1. HfSb₃ (Cmcm, orthorhombic): r²SCAN average DOS within approximately ±0.4 eV of the Fermi level 0.362 states/eV per atom, Voigt–Reuss–Hill shear modulus 48.15 GPa, E_VRH 120.5 GPa, Hill-averaged Poisson ratio 0.251, polycrystalline longitudinal sound velocity 3.982 km/s, shear sound speed (polycrystalline) 2.296 km/s
2. Li₂PdI₆ (P3̄1m, trigonal): rev-vdW-DF2 (remark: without LO-TO splitting) highest-frequency Γ mode without LO–TO splitting 261 1/cm
3. CoPSe (P2₁/c, monoclinic), (100) facet, 16.6 Å film: HISS (remark: doubtful: it includes the strain energy of another functional's geometry) surface formation energy 0.68 J m⁻²
4. CuTeSe (P213): GGA-PBEsol mean atomic volume 20.6 Å^3/atom
5. V₄PdS₈ (I4̄m2, tetragonal): PBEsol+DMFT largest local d moment surviving at long times in the paramagnet 0.716 Bohr magnetons, largest instantaneous d-shell moment m_inst 1.935 Bohr magnetons
6. Mn₃Au₄ (I4/mmm, tetragonal): r²SCAN (remark: not the ground state) average DOS within approximately ±0.4 eV of the Fermi level 0.348 states/eV per atom, spin polarization near the Fermi level -20.82 %, maximum local spin moment 4.256 Bohr magnetons
7. Cu2ZnSnSe4 (I-42m), Hf substituting for Sn, 1 in 5: r²SCAN+D3(BJ) energy of substitution -2.17 eV
8. BaIr₂B₂ (I4/mmm, tetragonal), (101) facet, 11.1 Å film: r²SCAN surface formation energy 1.50 J m⁻²
9. cubic SnO₂ (Pa3̄, cubic): WC (remark: doubtful) extinction coefficient k at 589 nm 0.220
10. Sc₅SbTe₅ (P1̄, triclinic): LDA average DOS within approximately ±0.4 eV of the Fermi level 0.443 states/eV per atom
11. BaLa₄ (I4/mmm, tetragonal), (101) facet, 11.0 Å film: r²SCAN average DOS within approximately ±0.2 eV of the Fermi level 1.651 states/eV per atom
12. MgCdZnSe₃ (Cm, monoclinic), neutral vacant Se site (next to 1 Cd, 1 Mg and 2 Zn), 36-atom cell, from the pure elements: r²SCAN defect formation enthalpy ΔHf 3.56 eV